Calculated properties

formula, space group, case, method, ΔHf [eV per atom]
monoclinic W2Mo3S9Se, No. 8, "freestanding sheet, 1-layer-thick film", rVV10, -0.82